## As3Ga2In4P3 in P1, neutral arsenic antisite on the phosphorus site (site 3 of 3), 24-atom simulation cell, with respect to the elemental phases
PET-MAD-S 1.6+D3(BJ) (machine-learned potential) results
energy of formation: -0.08 eV

## ordered Ga0.5Al1.5O3 in Cm, neutral aluminum-site vacancy (site 1 of 3), 30-atom simulation cell, with respect to the elemental phases
MACE-MPA-0 (machine-learned potential) results
energy of formation: 12.24 eV

## A15 Cr3Ge, neutral germanium-site vacancy, 32-site supercell, μ_Cr at the Cr-rich limit
DFT-PBEsol results
energy of formation: 2.66 eV

## Ir2Si2TaZr in Pmn21, neutral iridium antisite on the zirconium site, 24-atom simulation cell, with respect to the elemental phases
DFT (r2SCAN) results
energy of formation: 2.64 eV

## Pd in Fm-3m, neutral Pd interstitial, 27-atom cell, from the pure elements
GFN1-xTB (tight binding) results
energy of formation: 3.56 eV

## Mg2Cd3O5 in C2/m, neutral O vacancy (next to 2 Cd and 4 Mg), 30-atom cell, from the pure elements
MACE-MPA-0 (machine-learned potential) results
energy of formation: 4.59 eV

## 3C-silicon carbide in F-43m, neutral silicon-site vacancy, 54-site supercell, μ_C at the C-rich limit
PET-OMAD-S+D3(BJ) (machine-learned potential) results
energy of formation: 8.00 eV

## GeMo3Si5 in Fmm2, neutral molybdenum-site vacancy (next to 1 Ge and 9 Si), 27-atom simulation cell, with respect to the elemental phases
DFT (r2SCAN) results
energy of formation: 4.00 eV

## Sn2S3Te in P3m1, neutral Te-on-Sn antisite (next to 3 S and 3 Te), 24-atom cell, from the pure elements
LAK results
remark: doubtful: it includes the strain energy of another functional's geometry
energy of formation: 1.18 eV

## ordered AlP0.375As0.625 in R3m, neutral aluminum-site vacancy (site 8 of 8), 48-atom simulation cell, with respect to the elemental phases
PBE+D3(BJ) results
remark: doubtful: it includes the strain energy of another functional's geometry
energy of formation: 3.91 eV

## perovskite cesium cadmium fluoride, neutral copper in an interstitial position, 40-atom simulation cell, with respect to the elemental phases
r²SCAN+D3(BJ) results
remark: doubtful: it includes the strain energy of another functional's geometry
energy of formation: 4.45 eV

## AgPt3 in Cmmm, neutral platinum-site vacancy (site 1 of 2), 32-atom supercell at +0.5% equibiaxial strain parallel to (110), Pt-rich growth conditions
r²SCAN+SOC results
remark: doubtful: it includes the strain energy of another functional's geometry
energy of formation: 0.84 eV